DFT results

TeO3 [C2/m], sheet, 2 layers; N12-SX; EA: 6.07 eV
IrPt2Sn4 [R-3m, #166]; rev-vdW-DF2; density of states within about 0.2 eV of the Fermi energy: 0.349 states/eV per atom
Ca2LaRuO6 [R-3, #148]; mBEEF; computed widest band gap in the vicinity of the Fermi level: 1.126 eV; computed electronic gap between occupied and empty levels: 1.126 eV
CrPt5P [P4/mmm, #123], neutral chromium on the platinum site (12-fold site), supercell size: 28 atoms; N12 (remark: doubtful); density of states within about 0.4 eV of the Fermi energy: 0.753 states/eV per atom; spin polarization near the Fermi level: 58.82 %; M_tot per cell: 9.236 Bohr magnetons; maximum local spin moment: 2.798 Bohr magnetons
Pt4Ni [I4/m, #87]; HISS; maximum local spin moment: 1.495 Bohr magnetons
Cu5CoPt2Ni6 [Cm, #8]; DFT-r2SCAN; density of states within about 0.4 eV of the Fermi energy: 0.902 states/eV per atom; spin polarization near the Fermi level: -60.25 %; maximum local spin moment: 2.046 Bohr magnetons
Sr5MgZn2 [Fmmm, #69]; r2SCAN+SOC; density of states within about 0.4 eV of the Fermi energy: 1.065 states/eV per atom
Fe2Pd8Sb [C2/m, #12]; DFT-PBEsol; atomic volume: 14.6 Å3/atom
LaH2I [P-3m1, #164], two-dimensional structure, 2 monolayers; PBEsol+D3; VBM depth below vacuum: 5.69 eV
YbCu2 [P6_3/mmc, #194], manganese-for-copper substitution (site 1 of 2), 1/24 substitution; DFT-r2SCAN (remark: doubtful); M_tot per cell: 4.343 Bohr magnetons
MoN [P3m1, #156], bromine-for-nitrogen substitution, 1/18 substitution; r2SCAN+SOC (remark: doubtful: it includes the strain energy of another functional's geometry); energy of substitution: 6.32 eV
Ni3Cu3Al2 [P3m1, #156]; MS-PBEl (remark: doubtful: it includes the strain energy of another functional's geometry); formation energy: -0.05 eV per atom
B1 InAs, phosphorus-for-arsenic substitution, 1/16 substitution; PET-OMAD-S (machine-learned potential); energy of substitution: 0.11 eV
VMo, (001) film, about 12 Å thick ({100} on the underlying cubic axes), with W for the outermost Mo; DFT-PBEsol; density of states within about 0.2 eV of the Fermi energy: 1.252 states/eV per atom
ZrHf2Se [Cmcm, #63]; DFT-PBEsol; formation energy: -0.69 eV per atom
Ba2As, (100) surface slab, with a thickness of about 10 Å; optB88-vdW; density of states within about 0.2 eV of the Fermi energy: 0.667 states/eV per atom